Calculated properties

Si–Cl bond cleavage by F⁻ in Si(SiH3)3–Cl (a cluster model of halogen-etched silicon) in aqueous solution, with 4 extra explicit water molecules and 1 M etchant, via an associative route
functional: r²SCAN-D4/SMD//B3LYP-D4
remark: this method missed its lab check
Gibbs energy of the reactant complex relative to the separated reactants (25 °C): 28.2 kJ/mol
Gibbs energy of the intermediate relative to the separated reactants (adduct, 25 °C): -19.9 kJ/mol
Gibbs energy of the product complex relative to the separated reactants (25 °C): -27.7 kJ/mol

Cl⁻ attack on a Sn(OH)3-OSn(OH)3 cluster representing SnO2 with Sn–O bond rupture in aqueous medium, extra explicit waters: 3, etchant: 1 M, path: new group binds to the metal first
functional: ωB97M-V/C-PCM//B3LYP-D4
remark: this method missed its lab check; includes the metal's uptake of water; the metal may hold too few waters; forms with a further bridge, which can be much lower, were left out
Gibbs energy of the reactant complex relative to the separated reactants (25 °C): -94.1 kJ/mol
Gibbs energy of the first transition state relative to the separated reactants (Sn-Cl forms, 25 °C): -73.8 kJ/mol
Gibbs energy of the intermediate relative to the separated reactants (with the bond whole and a new group other than water on the metal, 25 °C): -119.6 kJ/mol
Gibbs energy of the second transition state relative to the separated reactants (Sn-O breaks, 25 °C): -78.2 kJ/mol
Gibbs energy of the product complex relative to the separated reactants (25 °C): -78.1 kJ/mol

cleavage of the Si–O bond in Si(CH3)(OH)2-OSiH3, a molecular model of low-k organosilicate glass, by aqueous HF, with 3 extra explicit water molecules and 1 M etchant, via an associative route
functional: DLPNO-CCSD(T)/CBS//B3LYP-D4 plus ωB97M-V/SMD solvation
remark: this method missed its lab check
Gibbs energy of the reactant complex relative to the separated reactants (25 °C): 24.3 kJ/mol
Gibbs energy of the first transition state relative to the separated reactants (Si-F forms and H transfer, 25 °C): 80.8 kJ/mol
Gibbs energy of the first intermediate relative to the separated reactants (adduct, 25 °C): 70.4 kJ/mol
Gibbs energy of the second intermediate relative to the separated reactants (adduct, 25 °C): 49.9 kJ/mol
Gibbs energy of the product complex relative to the separated reactants (25 °C): 9.5 kJ/mol

F⁻ attack on a Si(OH)3-N(CH3)2 cluster representing SiCN with Si–N bond rupture in aqueous medium, with 3 extra explicit water molecules and 1 M etchant, via an associative route
functional: r²SCAN-D4/SMD//B3LYP-D4
remark: this method missed its lab check
Gibbs energy of the reactant complex relative to the separated reactants (25 °C): 3.3 kJ/mol
Gibbs energy of the first transition state relative to the separated reactants (Si-F forms, 25 °C): 38.4 kJ/mol
Gibbs energy of the intermediate relative to the separated reactants (adduct, 25 °C): -5.6 kJ/mol
Gibbs energy of the second transition state relative to the separated reactants (Si-N breaks, 25 °C): -2.8 kJ/mol
Gibbs energy of the product complex relative to the separated reactants (25 °C): -33.6 kJ/mol

the aqueous cleavage of the Si-P bond of SiH2(OH)-PH2 (a cluster model of phosphorus-doped silicon) by HF2⁻, 3 further explicit waters, etchant at 1 mol/L, associative path
functional: ωB97M-V/C-PCM//B3LYP-D4
remark: this method missed its lab check
Gibbs energy of the reactant complex relative to the separated reactants (25 °C): 21.6 kJ/mol
Gibbs energy of the intermediate relative to the separated reactants (adduct, 25 °C): 25.5 kJ/mol
Gibbs energy of the second transition state relative to the separated reactants (Si-P breaks and H transfer, 25 °C): 33.3 kJ/mol
Gibbs energy of the product complex relative to the separated reactants (25 °C): -84.5 kJ/mol

aqueous oxidation of the Si-Si bond of SiF-Si under the dimer of a nine-atom cage cut from Si(100) and capped with H (a cluster model of silicon) by peracetic acid, stepwise oxidative pathway, 1 M etchant, 3 added explicit waters
functional: ωB97M-V/SMD//B3LYP-D4
remark: this method missed its lab check
Gibbs energy of the reactant complex relative to the separated reactants (25 °C): 25.3 kJ/mol
Gibbs energy of the first transition state relative to the separated reactants (Si-O forms and H transfer, 25 °C): 64.3 kJ/mol
Gibbs energy of the intermediate relative to the separated reactants (adduct, 25 °C): 61.4 kJ/mol
Gibbs energy of the second transition state relative to the separated reactants (Si-O forms, Si-Si breaks, O-O breaks and H transfer, 25 °C): 74.1 kJ/mol
Gibbs energy of the product complex relative to the separated reactants (25 °C): -491.3 kJ/mol

hydrolysis of the Ge–Si bond in the SiGe cluster model Ge(SiH3)F2-SiH3 by H2O in aqueous solution, neat H₂O, direct path not via an adduct, 3 added explicit H₂O
functional: r²SCAN-D4/SMD//B3LYP-D4
remark: this method missed its lab check
Gibbs energy of the reactant complex relative to the separated reactants (25 °C): 14.9 kJ/mol
Gibbs energy of the first transition state relative to the separated reactants (Ge-O forms, Ge-Si breaks and H transfer, 25 °C): 149.7 kJ/mol
Gibbs energy of the intermediate relative to the separated reactants (with the bond broken and a new group on the center, 25 °C): 143.2 kJ/mol
Gibbs energy of the second transition state relative to the separated reactants (2 H transfers, 25 °C): 143.5 kJ/mol
Gibbs energy of the product complex relative to the separated reactants (25 °C): -11.1 kJ/mol

aqueous Si-O scission with H2F3⁻ as the etching species (Si(OSiH3)(OH)2-OSiH3 cluster for SiO2), with 3 extra explicit water molecules and 1 M etchant, via an associative route
functional: LC-ωPBE-D3(BJ)/SMD//B3LYP-D4
remark: this method missed its lab check
Gibbs energy of the reactant complex relative to the separated reactants (25 °C): 15.9 kJ/mol
Gibbs energy of the first transition state relative to the separated reactants (Si-F forms, 25 °C): 61.2 kJ/mol
Gibbs energy of the intermediate relative to the separated reactants (adduct, 25 °C): 35.8 kJ/mol
Gibbs energy of the second transition state relative to the separated reactants (Si-O breaks and 2 H transfers, 25 °C): 44.4 kJ/mol
Gibbs energy of the product complex relative to the separated reactants (25 °C): 18.5 kJ/mol

the aqueous cleavage of the Zr-O bond of ZrF3-OZr(OH)3 (a cluster model of ZrO2) by HF with H3O⁺, 3 further explicit waters, etchant at 1 mol/L, its parts already together, a path on which the metal first binds the new group
functional: ωB97M-V/SMD//B3LYP-D4
remark: this method missed its lab check; includes the metal's uptake of water; the metal may hold too few waters; forms with a further bridge, which can be much lower, were left out
Gibbs energy of the reactant complex relative to the separated reactants (25 °C): -144.1 kJ/mol
Gibbs energy of the first transition state relative to the separated reactants (Zr-F forms, 25 °C): -104.4 kJ/mol
Gibbs energy of the first intermediate relative to the separated reactants (with the bond whole and a new group other than water on the metal, 25 °C): -180.7 kJ/mol
Gibbs energy of the second transition state relative to the separated reactants (2 H transfers, 25 °C): -131.6 kJ/mol
Gibbs energy of the second intermediate relative to the separated reactants (with the bond whole and a new group other than water on the metal, 25 °C): -142.1 kJ/mol
Gibbs energy of the third transition state relative to the separated reactants (Zr-O breaks, 25 °C): -120.9 kJ/mol

Si–O bond-breaking reaction in aqueous HF2⁻ etching of strained SiO2, modeled at SiF2-O in the ring cluster SiF2O(SiH2O), with 3 extra explicit water molecules and 1 M etchant, via an associative route
functional: r²SCAN-D4/SMD//B3LYP-D4
remark: this method missed its lab check
Gibbs energy of the reactant complex relative to the separated reactants (25 °C): 22.2 kJ/mol
Gibbs energy of the first intermediate relative to the separated reactants (adduct, 25 °C): -46.7 kJ/mol
Gibbs energy of the second transition state relative to the separated reactants (2 H transfers, 25 °C): -46.2 kJ/mol
Gibbs energy of the second intermediate relative to the separated reactants (adduct, 25 °C): -63.3 kJ/mol
Gibbs energy of the third transition state relative to the separated reactants (Si-F forms, Si-O breaks and 4 H transfers, 25 °C): -27.0 kJ/mol
Gibbs energy of the product complex relative to the separated reactants (25 °C): -148.8 kJ/mol

the aqueous cleavage of the Si-Si bond of SiH(SiH3)F-SiH3 (a cluster model of silicon) by water, 3 further explicit waters, in pure water, associative path
functional: PBE0-D3(BJ)/SMD//B3LYP-D4
remark: this method missed its lab check
Gibbs energy of the reactant complex relative to the separated reactants (25 °C): 18.7 kJ/mol
Gibbs energy of the intermediate relative to the separated reactants (adduct, 25 °C): 66.5 kJ/mol
Gibbs energy of the second transition state relative to the separated reactants (Si-Si breaks and 2 H transfers, 25 °C): 89.6 kJ/mol
Gibbs energy of the product complex relative to the separated reactants (25 °C): -66.3 kJ/mol

the aqueous cleavage of the Si-O bond of SiF3-OSi(CH3)3 (a cluster model of a silylated oxide or low-k film) by HF2⁻, 3 further explicit waters, etchant at 1 mol/L, associative path
functional: PBE0-D3(BJ)/SMD//B3LYP-D4
remark: this method missed its lab check
Gibbs energy of the reactant complex relative to the separated reactants (25 °C): 33.9 kJ/mol
Gibbs energy of the first intermediate relative to the separated reactants (adduct, 25 °C): -4.3 kJ/mol
Gibbs energy of the second transition state relative to the separated reactants (Si-F forms and 4 H transfers, 25 °C): 29.1 kJ/mol
Gibbs energy of the second intermediate relative to the separated reactants (adduct, 25 °C): -16.0 kJ/mol
Gibbs energy of the third transition state relative to the separated reactants (Si-O breaks, 25 °C): 5.8 kJ/mol
Gibbs energy of the product complex relative to the separated reactants (25 °C): -14.1 kJ/mol

aqueous reaction of OH⁻ and N(CH3)4⁺ with Si(OH)3-NH2 (a model cluster for Si3N4) that breaks the Si–N bond, associative mechanism, 3 additional explicit waters, preformed etchant complex at 1 mol/L
functional: r²SCAN-D4/SMD//B3LYP-D4
remark: this method missed its lab check
Gibbs energy of the reactant complex relative to the separated reactants (25 °C): -16.9 kJ/mol
Gibbs energy of the first transition state relative to the separated reactants (Si-O forms, 25 °C): 35.3 kJ/mol
Gibbs energy of the first intermediate relative to the separated reactants (adduct, 25 °C): 17.1 kJ/mol
Gibbs energy of the second transition state relative to the separated reactants (H transfer, 25 °C): 16.2 kJ/mol
Gibbs energy of the second intermediate relative to the separated reactants (adduct, 25 °C): -6.8 kJ/mol
Gibbs energy of the third intermediate relative to the separated reactants (adduct, 25 °C): -12.4 kJ/mol

wet-etch step in which aqueous H2O2 breaks the Mo-O bond of the MoO3 cluster model MoO2(OH)-OMoO2OH while keeping its own O-O bond, extra explicit waters: 3, etchant: 1 M, path: new group binds to the metal first
functional: ωB97M-V/C-PCM//B3LYP-D4
remark: this method missed its lab check; includes the metal's uptake of water; the metal may hold too few waters; forms with a further bridge, which can be much lower, were left out
Gibbs energy of the reactant complex relative to the separated reactants (25 °C): 11.2 kJ/mol
Gibbs energy of the first intermediate relative to the separated reactants (with the bond whole and a new group other than water on the metal, 25 °C): 29.2 kJ/mol
Gibbs energy of the second intermediate relative to the separated reactants (with the bond whole and a new group other than water on the metal, 25 °C): 29.7 kJ/mol
Gibbs energy of the third transition state relative to the separated reactants (Mo-O breaks, 25 °C): 54.4 kJ/mol
Gibbs energy of the product complex relative to the separated reactants (25 °C): 35.6 kJ/mol

aqueous cleavage of the Si-H bond of SiH(SiH3)2-H (a cluster model of silicon) by HF with HCl, adduct-free direct pathway, 1 M etchant as a preformed complex, 3 added explicit waters
functional: DLPNO-CCSD(T)/CBS//B3LYP-D4 plus ωB97M-V/SMD solvation
remark: this method missed its lab check
Gibbs energy of the reactant complex relative to the separated reactants (25 °C): 32.4 kJ/mol
Gibbs energy of the transition state relative to the separated reactants (Si-F forms, Si-H breaks and 3 H transfers, 25 °C): 106.3 kJ/mol
Gibbs energy of the product complex relative to the separated reactants (25 °C): -42.3 kJ/mol

aqueous Si-O scission with OH⁻ as the etching species (Si(OH)3-OSiF3 cluster for SiO2), with 3 extra explicit water molecules and 1 M etchant, via an associative route
functional: ωB97M-V/SMD//B3LYP-D4
remark: this method missed its lab check
Gibbs energy of the reactant complex relative to the separated reactants (25 °C): -25.9 kJ/mol
Gibbs energy of the first transition state relative to the separated reactants (Si-O forms and 2 H transfers, 25 °C): 26.4 kJ/mol
Gibbs energy of the intermediate relative to the separated reactants (adduct, 25 °C): -23.4 kJ/mol
Gibbs energy of the second transition state relative to the separated reactants (Si-O breaks, 25 °C): -13.6 kJ/mol
Gibbs energy of the product complex relative to the separated reactants (25 °C): -46.3 kJ/mol

aqueous Si-O scission with OH⁻ as the etching species (Si(OH)3-OSi(OH)3 cluster for SiO2), no further explicit waters, etchant at 1 mol/L, associative path
functional: LC-ωPBE-D3(BJ)/SMD//B3LYP-D4
remark: this method missed its lab check; with so few waters the separated reactants lie too high, so the etchant seems too reactive
Gibbs energy of the reactant complex relative to the separated reactants (25 °C): -62.8 kJ/mol
Gibbs energy of the first transition state relative to the separated reactants (Si-O forms and H transfer, 25 °C): -26.3 kJ/mol
Gibbs energy of the intermediate relative to the separated reactants (adduct, 25 °C): -49.1 kJ/mol
Gibbs energy of the second transition state relative to the separated reactants (Si-O breaks, 25 °C): -25.7 kJ/mol
Gibbs energy of the product complex relative to the separated reactants (25 °C): -50.9 kJ/mol

aqueous oxidation of the Si-Si bond of Si(AsH2)(SiH3)(OH)-SiH3 (a cluster model of silicon with arsenic) by HO2⁻, stepwise oxidative pathway, 1 M etchant, 3 added explicit waters
functional: r²SCAN-D4/SMD//B3LYP-D4
remark: this method missed its lab check
Gibbs energy of the reactant complex relative to the separated reactants (25 °C): -17.9 kJ/mol
Gibbs energy of the first transition state relative to the separated reactants (Si-O forms, 25 °C): 19.0 kJ/mol
Gibbs energy of the intermediate relative to the separated reactants (adduct, 25 °C): -10.1 kJ/mol
Gibbs energy of the second transition state relative to the separated reactants (Si-O forms, Si-Si breaks, O-O breaks and H transfer, 25 °C): -9.6 kJ/mol
Gibbs energy of the product complex relative to the separated reactants (25 °C): -528.3 kJ/mol

Si–Ge bond-breaking reaction of the SiGe model cluster SiH2(GeH3)-GeH3 with HF and HCl in water, adduct-free direct pathway, 1 M etchant as a preformed complex, 3 added explicit waters
functional: ωB97M-V/C-PCM//B3LYP-D4
remark: this method missed its lab check
Gibbs energy of the reactant complex relative to the separated reactants (25 °C): 56.7 kJ/mol
Gibbs energy of the transition state relative to the separated reactants (Si-F forms, Si-Ge breaks and 3 H transfers, 25 °C): 137.7 kJ/mol
Gibbs energy of the product complex relative to the separated reactants (25 °C): -37.6 kJ/mol

F⁻ attack on a Si(OH)3-OSi(OH)3 cluster representing SiO2 with Si–O bond rupture in aqueous medium, with 2 extra explicit water molecules and 1 M etchant, via an associative route
functional: DLPNO-CCSD(T)/CBS//B3LYP-D4 plus ωB97M-V/SMD solvation
remark: this method missed its lab check
Gibbs energy of the reactant complex relative to the separated reactants (25 °C): -17.6 kJ/mol
Gibbs energy of the first transition state relative to the separated reactants (Si-F forms, 25 °C): 16.0 kJ/mol
Gibbs energy of the intermediate relative to the separated reactants (adduct, 25 °C): -7.4 kJ/mol
Gibbs energy of the second transition state relative to the separated reactants (Si-O breaks, 25 °C): 36.3 kJ/mol
Gibbs energy of the product complex relative to the separated reactants (25 °C): 10.0 kJ/mol

water attack on the SiN_x model cluster SiH(OH)2-NHSiH3 in the aqueous phase with rupture of the Si–N bond, neat H₂O, direct path not via an adduct, 3 added explicit H₂O
functional: r²SCAN-D4/SMD//B3LYP-D4
remark: this method missed its lab check
Gibbs energy of the reactant complex relative to the separated reactants (25 °C): 9.0 kJ/mol
Gibbs energy of the transition state relative to the separated reactants (Si-O forms, Si-N breaks and 3 H transfers, 25 °C): 70.7 kJ/mol
Gibbs energy of the product complex relative to the separated reactants (25 °C): -25.7 kJ/mol

aqueous-phase reaction of H3PO4, aided by H3O⁺, with the silicon nitride model compound SiF3-NHSiH3 to break the Si–N bond, associative mechanism, 3 additional explicit waters, preformed etchant complex at 1 mol/L
functional: PBE0-D3(BJ)/SMD//B3LYP-D4
remark: this method missed its lab check
Gibbs energy of the reactant complex relative to the separated reactants (25 °C): 29.9 kJ/mol
Gibbs energy of the first intermediate relative to the separated reactants (adduct, 25 °C): 16.7 kJ/mol
Gibbs energy of the second transition state relative to the separated reactants (H transfer, 25 °C): 26.7 kJ/mol
Gibbs energy of the second intermediate relative to the separated reactants (adduct, 25 °C): -13.9 kJ/mol
Gibbs energy of the third transition state relative to the separated reactants (Si-O forms and H transfer, 25 °C): 0.7 kJ/mol
Gibbs energy of the third intermediate relative to the separated reactants (adduct, 25 °C): -33.2 kJ/mol

Ge–Si bond cleavage in Ge(GeH3)(SiH3)(OH)-SiH3 (a cluster model of SiGe) by HF in aqueous solution, 3 more waters included explicitly, 1 mol dm⁻³ etchant, proceeds directly with no adduct
functional: ωB97M-V/SMD//B3LYP-D4
remark: this method missed its lab check
Gibbs energy of the reactant complex relative to the separated reactants (25 °C): 17.9 kJ/mol
Gibbs energy of the transition state relative to the separated reactants (Ge-F forms, Ge-Si breaks and 2 H transfers, 25 °C): 154.1 kJ/mol
Gibbs energy of the product complex relative to the separated reactants (25 °C): -10.8 kJ/mol

Si(SiH3)3-Br + OH⁻ (Si-Br cleavage in water, cluster model of halogen-etched Si), 3 more waters included explicitly, 1 mol dm⁻³ etchant, proceeds directly with no adduct
functional: ωB97M-V/C-PCM//B3LYP-D4
remark: this method missed its lab check
Gibbs energy of the reactant complex relative to the separated reactants (25 °C): 41.1 kJ/mol
Gibbs energy of the product complex relative to the separated reactants (25 °C): -100.8 kJ/mol

aqueous cleavage of the Si-C bond of Si(OH)3-CH2Cl (a cluster model of a low-k film, as made or after a plasma) by HF2⁻, with 3 extra explicit water molecules and 1 M etchant, via an associative route
functional: DLPNO-CCSD(T)/CBS//B3LYP-D4 plus ωB97M-V/SMD solvation
remark: this method missed its lab check
Gibbs energy of the reactant complex relative to the separated reactants (25 °C): 10.1 kJ/mol
Gibbs energy of the first transition state relative to the separated reactants (Si-F forms and H transfer, 25 °C): 51.6 kJ/mol
Gibbs energy of the intermediate relative to the separated reactants (adduct, 25 °C): 32.1 kJ/mol
Gibbs energy of the second transition state relative to the separated reactants (Si-C breaks and 3 H transfers, 25 °C): 130.4 kJ/mol
Gibbs energy of the product complex relative to the separated reactants (25 °C): -95.3 kJ/mol

Ti-N bond-breaking reaction in wet etching of an oxidized titanium nitride surface (modeled as the cluster Ti(OH)3-NHTi(OH)3) by aqueous NH3, extra explicit waters: 3, etchant: 1 M, path: new group binds to the metal first
functional: ωB97M-V/SMD//B3LYP-D4
remark: this method missed its lab check; includes the metal's uptake of water; the metal may hold too few waters; forms with a further bridge, which can be much lower, were left out
Gibbs energy of the reactant complex relative to the separated reactants (25 °C): -26.3 kJ/mol
Gibbs energy of the first transition state relative to the separated reactants (Ti-N forms, 25 °C): 20.7 kJ/mol
Gibbs energy of the intermediate relative to the separated reactants (with the bond whole and a new group other than water on the metal, 25 °C): -17.0 kJ/mol
Gibbs energy of the second transition state relative to the separated reactants (Ti-N breaks, 25 °C): 0.6 kJ/mol
Gibbs energy of the product complex relative to the separated reactants (25 °C): -61.5 kJ/mol

Ga–N bond cleavage in Ga(OH)2(H2O)-NH2 (a cluster model of GaN) by HBr in aqueous solution, 3 additional explicit water molecules, 1 M preassociated etchant, incoming ligand binds to the metal first
functional: LC-ωPBE-D3(BJ)/SMD//B3LYP-D4
remark: this method missed its lab check; includes the metal's uptake of water; the metal may hold too few waters
Gibbs energy of the reactant complex relative to the separated reactants (25 °C): -16.7 kJ/mol
Gibbs energy of the first transition state relative to the separated reactants (Ga-Br forms, 25 °C): -8.9 kJ/mol
Gibbs energy of the intermediate relative to the separated reactants (with the bond whole and a new group other than water on the metal, 25 °C): -23.9 kJ/mol
Gibbs energy of the second transition state relative to the separated reactants (Ga-N breaks, 25 °C): 19.9 kJ/mol
Gibbs energy of the product complex relative to the separated reactants (25 °C): -27.9 kJ/mol

NH3-assisted hydrolysis of the Si–N bond in the silicon nitride cluster model Si(NH2)3-NH2 in aqueous solution, with 3 extra explicit water molecules and 1 M etchant, via an associative route
functional: ωB97M-V/C-PCM//B3LYP-D4
remark: this method missed its lab check
Gibbs energy of the reactant complex relative to the separated reactants (25 °C): 28.5 kJ/mol
Gibbs energy of the first intermediate relative to the separated reactants (adduct, 25 °C): 76.1 kJ/mol
Gibbs energy of the second intermediate relative to the separated reactants (adduct, 25 °C): 10.6 kJ/mol
Gibbs energy of the third intermediate relative to the separated reactants (adduct, 25 °C): 19.5 kJ/mol
Gibbs energy of the third transition state relative to the separated reactants (Si-N breaks, 25 °C): 17.2 kJ/mol
Gibbs energy of the product complex relative to the separated reactants (25 °C): -29.3 kJ/mol

Si–Si scission by F⁻(aq) at Si(OH)F-Si in a Si(100) cluster model (edge site, H-terminated Si10 cage), with 3 extra explicit water molecules and 1 M etchant, via an associative route
functional: PBE0-D3(BJ)/SMD//B3LYP-D4
remark: this method missed its lab check
Gibbs energy of the reactant complex relative to the separated reactants (25 °C): 12.4 kJ/mol
Gibbs energy of the first intermediate relative to the separated reactants (adduct, 25 °C): 11.8 kJ/mol
Gibbs energy of the second intermediate relative to the separated reactants (with the bond broken and a new group on the center, 25 °C): 22.7 kJ/mol
Gibbs energy of the third transition state relative to the separated reactants (H transfer, 25 °C): 24.2 kJ/mol
Gibbs energy of the product complex relative to the separated reactants (25 °C): -64.8 kJ/mol

the aqueous cleavage of the Al-O bond of Al(OH)F(H2O)-OAl(OH)2(H2O) (a cluster model of Al2O3) by H3PO4, 3 further explicit waters, etchant at 1 mol/L, a path on which the metal first binds the new group
functional: ωB97M-V/C-PCM//B3LYP-D4
remark: this method missed its lab check; includes the metal's uptake of water; the metal may hold too few waters; forms with a further bridge, which can be much lower, were left out
Gibbs energy of the reactant complex relative to the separated reactants (25 °C): -20.4 kJ/mol
Gibbs energy of the first transition state relative to the separated reactants (Al-O forms, 25 °C): -5.8 kJ/mol
Gibbs energy of the intermediate relative to the separated reactants (with the bond whole and a new group other than water on the metal, 25 °C): -77.3 kJ/mol
Gibbs energy of the second transition state relative to the separated reactants (Al-O breaks and H transfer, 25 °C): -31.8 kJ/mol
Gibbs energy of the product complex relative to the separated reactants (25 °C): -33.7 kJ/mol

aqueous cleavage of the Si-Si bond of Si(OSiH3)(SiH3)2-SiH3 (a cluster model of silicon under its native oxide) by water, associative route in pure H₂O, 3 explicit waters in addition to the reactants
functional: r²SCAN-D4/SMD//B3LYP-D4
remark: this method missed its lab check
Gibbs energy of the reactant complex relative to the separated reactants (25 °C): 24.7 kJ/mol
Gibbs energy of the first transition state relative to the separated reactants (Si-O forms and 2 H transfers, 25 °C): 87.1 kJ/mol
Gibbs energy of the first intermediate relative to the separated reactants (adduct, 25 °C): 87.5 kJ/mol
Gibbs energy of the second transition state relative to the separated reactants (Si-Si breaks, 25 °C): 106.5 kJ/mol
Gibbs energy of the second intermediate relative to the separated reactants (with the bond broken and a new group on the center, 25 °C): 93.4 kJ/mol
Gibbs energy of the product complex relative to the separated reactants (25 °C): -63.0 kJ/mol

F⁻ attack on a TaO(OH)2-OTaO(OH)2 cluster representing Ta2O5 with Ta–O bond rupture in aqueous medium, extra explicit waters: 3, etchant: 1 M, path: new group binds to the metal first
functional: r²SCAN-D4/SMD//B3LYP-D4
remark: this method missed its lab check; includes the metal's uptake of water; the metal may hold too few waters; forms with a further bridge, which can be much lower, were left out
Gibbs energy of the reactant complex relative to the separated reactants (25 °C): -61.1 kJ/mol
Gibbs energy of the first transition state relative to the separated reactants (Ta-F forms, 25 °C): -45.8 kJ/mol
Gibbs energy of the intermediate relative to the separated reactants (with the bond whole and a new group other than water on the metal, 25 °C): -95.0 kJ/mol
Gibbs energy of the second transition state relative to the separated reactants (Ta-O breaks, 25 °C): -36.3 kJ/mol
Gibbs energy of the product complex relative to the separated reactants (25 °C): -72.2 kJ/mol